First-principles data

compound & symmetry & case & method & remark & result \\
\hline
monoclinic HfO2 & P21/c & W on Hf's site next to a vacancy of O, charge -1, spin 3/2, on the O site with 3 Hf at a mean 2.08 Å, about C1 symmetry, nucleus: W with 5 O at 2.02 to 2.68 Å, part of the defect and with the most spin & DD-PBE0 on HSE06 geometries & - & net unpaired spin inside the atomic Voronoi polyhedron 2.165 electrons \\
amorphous In-Ga-Zn oxide (In:Ga:Zn = 1:1:2) & - & O atom (bonded to 1 In and 2 Zn; to 2 In and 2 Zn without the defect; 2.14 Å from the defect) at an O vacancy (charge 0; the missing O was bonded to 1 In and 2 Zn; nearest metals Zn at 1.9 Å, Zn at 2.0 Å, Ga at 2.7 Å, In at 2.7 Å and Zn at 3.5 Å) & r²SCAN & such values missed their lab check; a learned potential made the glass & ¹⁷O C_Q -2.81 MHz; EFG tensor asymmetry 0.47 \\
rhombohedral AlLaO$_3$ & - & hafnium dopant on an aluminum site neighboring a vacant aluminum site, charge -2, atom: O with 1 Al at 1.80 Å and 4 La at 2.38 to 2.73 Å, 2.1 Å from the defect & HSE06 ΔSCF on r2SCAN geometries & such values missed their lab check & O 1s BE shift vs. pristine crystal -1.13 eV \\
sapphire (Al$_2$O$_3$) & - & palladium dopant on an aluminum site, charge -1, spin 1, about C3 symmetry, nucleus: Al with 6 O at 1.84 to 2.01 Å, 2.8 Å from the atom with the most spin, mean of 3 alike & DD-PBE0 on HSE06 geometries & - & ²⁷Al quadrupolar coupling constant -1.70 MHz; net unpaired spin inside the atomic Voronoi polyhedron -0.003 electrons \\
C & Fd-3m & B on C's site next to Mg on C's site, charge 0, Cs but nearly C3v symmetry, local vibrational mode: the highest of 2, mainly a stretch of C-B & r²SCAN & - & kinetic energy fraction of the mode localized on a C neighbor at 1.51 Å from the defect B 0.33; KE(defect B)/KE(mode) 0.32; mode KE fraction on one C at 1.52 Å from defect B (higher of 2 values) 0.08; squared amplitude of the normalised mass-weighted eigenvector on a C atom 1.52 Å from the defect B, smaller of 2 such values 0.07; angle of the mode eigenvector to a ⟨111⟩ axis at the defect's boron atom 19 degrees \\
isolated Au(ads) at step B (triangular microfacet) of Zn(0001) & - & - & PBEsol & the same calculation in r2SCAN+rVV10 missed its lab check on metal adatoms; the adatom is metastable, as it's lower once it enters or rearranges the surface & E$_{ads}$ at the step foot (vs. free atom, negative = bound) -3.716 eV \\
indium zinc oxide (amorphous, 2 In per 1 Zn) & - & In atom (bonded to 5 O; 2.66 Å from the defect) at interstitial H (charge +1; as a hydroxyl; nearest metals Zn at 2.5 Å, In at 2.6 Å, In at 2.7 Å, In at 3.1 Å and Zn at 3.1 Å) & r²SCAN & such values missed their lab check, which had only other elements; a learned potential made the glass; includes a lasting rearrangement of the glass & ¹¹⁵In C_Q 212 MHz; EFG tensor asymmetry 0.60 \\
hydroxylated monoclinic ZrO$_2$($\bar{1}$11) surface (4.5 bridging OH/nm²) & - & F atom (bonded to Si; accepting an H bond from O) of intact adsorbed SiF4, coverage 0.75 per nm² & HSE06 ΔSCF on r2SCAN+rVV10 geometries & not checked against measurements; a bond of the surface opens & F 1s BE shift (reference: F attached to Si in SiF$_4$ vapor) -4.58 eV \\
wurtzite AlN co-doped with Ca (8.33% of cation sites) and Ti (8.33% of cation sites) & - & (0001) film at 0% biaxial strain, one quasi-random Al40Ca4Ti4N48 cell, uniform polarization reversal through the layered hexagonal structure & PBEsol & the same calculation in r2SCAN+rVV10 missed its lab check; real films switch at far lower fields & theoretical intrinsic coercivity from the steepest slope of the polarization-reversal path, forward 29.3 MV/cm; intrinsic coercive field from the maximum slope of the switching path, backward 27.9 MV/cm \\
reaction Ru(CH2CHCH2)2(cod)* → Ru(CH2CHCH2)(CH2CCH2)(cod)* + H* on Ru(0001) precovered with 7.5 O per nm² & - & 1.59 nm² cell, cod: 1,5-cyclooctadiene & harmonic transition-state theory on RPBE//rev-vdW-DF2 & may be too fast, as any rise to the separated fragments isn't counted; the reactant is unbound in this method, so this means little & decadic logarithm of the forward rate coefficient in s⁻¹ at 200 °C 0.9; decadic logarithm of the forward rate coefficient in s⁻¹ at 300 °C 2.9; decadic logarithm of the forward rate coefficient in s⁻¹ at 400 °C 4.4 \\
aqueous etch step in which water, assisted by H$_3$PO$_4$, cleaves the Si-Si bond of the Si cluster model SiH(SiH$_3$)F-SiH$_3$ & - & 3 further explicit waters, etchant at 1 mol/L, associative path & PBE0-D3(BJ)/SMD//B3LYP-D4 & this method missed its lab check & G(reactant complex) − G(separated reactants) at 25 °C 12.2 kJ/mol; Gibbs free energy of the first transition state (Si-O bond formation and H transfer) relative to the separated reactants at 25 °C 71.8 kJ/mol; G(first intermediate, adduct) − G(separated reactants) at 25 °C 64.6 kJ/mol; free energy of the second transition state (Si–Si bond breaking) with respect to the isolated reactants at 25 °C 102.6 kJ/mol; ΔG of the second intermediate vs. separated reactants (bond broken, new group bound to the center, 25 °C) 98.5 kJ/mol; Gibbs free energy of the product complex relative to the separated reactants at 25 °C -57.8 kJ/mol \\
CH$_2$CH(CH$_2$)O* → CH$_2$CHCH$_2$* + O* on Ir(100) & - & - & harmonic transition-state theory on r2SCAN+rVV10//rev-vdW-DF2 & the same calculation in rev-vdW-DF2 missed its lab check on barriers & decadic logarithm of the forward rate coefficient in s⁻¹ at 200 °C 6.7; decadic logarithm of the forward rate coefficient in s⁻¹ at 300 °C 7.9; decadic logarithm of the forward rate coefficient in s⁻¹ at 400 °C 8.8; log10(k$_{rev}$/s⁻¹) at 300 °C, per site at unit coverages 4.6 \\